First-principles data

formula, case, theory, remark, result
elementary step OC(O)CFO* + * → CFO* + CO2* on Ir(100), -, harmonic transition-state theory on optB88-vdW//rev-vdW-DF2, the same calculation in rev-vdW-DF2 missed its lab check on barriers, "log10(k_f/s⁻¹) at 200 °C 4.8; log10(k_f/s⁻¹) at 300 °C 6.1; log10(k_f/s⁻¹) at 400 °C 7.0; log10(k_rev/s⁻¹) at 300 °C, per site at unit coverages 0.1"
the reaction CH3OH* → CH2OH* + H* on Ru(10-15) precovered with 1.2 chd per nm², "1.69 nm² cell, chd: 1,3-cyclohexadiene", harmonic transition-state theory on r²SCAN+rVV10//rev-vdW-DF2, the same calculation in rev-vdW-DF2 missed its lab check on clean surfaces' barriers, "log10(k_f/s⁻¹) at 200 °C 8.7; log10(k_f/s⁻¹) at 300 °C 9.2; log10(k_f/s⁻¹) at 400 °C 9.6; log10(k_rev/s⁻¹) at 300 °C, per site at unit coverages 5.4"
the reaction Rh(acac)(cod)* → Rh(cyclo[CCH2CH2CHCHCH2CH2CH])(acac)* + H* on Rh(211) precovered with 7.9 O per nm², "1.78 nm² cell, acac: acetylacetonate, cod: 1,5-cyclooctadiene", harmonic transition-state theory on RPBE//rev-vdW-DF2, "the surface itself rearranges; may be too fast, as any rise to the separated fragments isn't counted; the reactant is unbound in this method, so this means little", log10(k_f/s⁻¹) at 200 °C -1.2; log10(k_f/s⁻¹) at 300 °C 1.2; log10(k_f/s⁻¹) at 400 °C 2.9
dissociation of adsorbed MoO2F2 into adsorbed MoOF2 and O on B-precovered Mo(110) (23.2 B atoms per nm²), periodic surface cell of 1.12 square nanometres, harmonic transition-state theory on rev-vdW-DF2, "this method missed its lab check on clean surfaces' barriers; may be too fast, as any rise to the separated fragments isn't counted", log10(k_f/s⁻¹) at 200 °C 4.7; log10(k_f/s⁻¹) at 300 °C 6.1; log10(k_f/s⁻¹) at 400 °C 7.1; log10 of the reactive sticking probability at 300 °C 0.0
SiH2I2* dissociation into SiHI2* and H* on the Si-terminated (112) surface of tetragonal WSi2 with 12.9 preadsorbed O atoms per nm², periodic surface cell of 1.24 square nanometres, harmonic transition-state theory on r²SCAN+rVV10//rev-vdW-DF2, the same calculation in rev-vdW-DF2 missed its lab check on clean surfaces' barriers; the surface itself rearranges; it may split as it lands; may include a further rebuilding of the surface, log10(k_f/s⁻¹) at 200 °C -0.7; log10(k_f/s⁻¹) at 300 °C 1.6; log10(k_f/s⁻¹) at 400 °C 3.3
reaction Ti(N(CH3)2)2Cl2* → Ti(N(CH3)2)2Cl* + Cl* on Si-terminated C54-TiSi2(111) precovered with 3.7 N(CH3)2 per nm², periodic surface cell of 1.36 square nanometres, harmonic transition-state theory on optB88-vdW//rev-vdW-DF2, "the same calculation in rev-vdW-DF2 missed its lab check on clean surfaces' barriers; the saddle has no imaginary mode on a rigid slab; the surface itself rearranges; the layer rearranges into a higher form than its reference, and a lower one may exist; may be too fast, as any rise to the separated fragments isn't counted", "log10(k_f/s⁻¹) at 200 °C -9.1; log10(k_f/s⁻¹) at 300 °C -5.7; log10(k_f/s⁻¹) at 400 °C -3.3; log10 of the reactive uptake coefficient at 300 °C, excluding site blocking by the layer -17.6"
reaction C2* → 2 C* on Mo/Si-terminated tetragonal MoSi2(110), -, harmonic transition-state theory on optB88-vdW//rev-vdW-DF2, the same calculation in rev-vdW-DF2 missed its lab check on barriers; a much lower path may exist, "log10(k_f/s⁻¹) at 200 °C -9.3; log10(k_f/s⁻¹) at 300 °C -5.3; log10(k_f/s⁻¹) at 400 °C -2.5; log10(k_rev/s⁻¹) at 300 °C, per site at unit coverages -9.1"
dissociation of adsorbed CH2CCHCC into CHCCHCC* and H* on Al-terminated NiAl(100), -, harmonic transition-state theory on optB88-vdW//rev-vdW-DF2, the same calculation in rev-vdW-DF2 missed its lab check on barriers, "log10(k_f/s⁻¹) at 200 °C 6.5; log10(k_f/s⁻¹) at 300 °C 7.8; log10(k_f/s⁻¹) at 400 °C 8.7; log10(k_rev/s⁻¹) at 300 °C, per site at unit coverages 2.4"
reaction Cu(acac)2* → Cu(CH3C(O)CHC(CH2)O)(acac)* + H* on Al/Cu-terminated θ-CuAl2(101), acac: acetylacetonate, harmonic transition-state theory on r²SCAN+rVV10//rev-vdW-DF2, the same calculation in rev-vdW-DF2 missed its lab check on barriers; it probably has a faster way to split, "log10(k_f/s⁻¹) at 200 °C 5.3; log10(k_f/s⁻¹) at 300 °C 6.4; log10(k_f/s⁻¹) at 400 °C 7.2; log10(k_rev/s⁻¹) at 300 °C, per site at unit coverages 7.0; log10 of the reactive sticking probability at 300 °C 0.0"
the reaction CH3NH* → CH3N* + H* on Al-terminated D023-ZrAl3(110), -, harmonic transition-state theory on r²SCAN+rVV10//rev-vdW-DF2, the same calculation in rev-vdW-DF2 missed its lab check on barriers, "log10(k_f/s⁻¹) at 200 °C -1.0; log10(k_f/s⁻¹) at 300 °C 1.5; log10(k_f/s⁻¹) at 400 °C 3.2; log10(k_rev/s⁻¹) at 300 °C, per site at unit coverages 2.9"